Computed values

orthorhombic MoWN$_{2}$ [Pmm2] by DFT-LDA -> E$_{form}$ -0.86 eV atom⁻¹
tetragonal TiAl$_{2}$SrO$_{6}$ [P4/mmm] by SevenNet-l3i5 (machine-learned potential) -> E$_{form}$ -2.60 eV atom⁻¹
enargite-type Cu$_{3}$PS$_{4}$ by DFT (PBEsol) -> E$_{form}$ -0.34 eV atom⁻¹
cubic SnHfCaPbO$_{6}$ [F-43m] by DFT (PBEsol) -> E$_{form}$ -2.43 eV atom⁻¹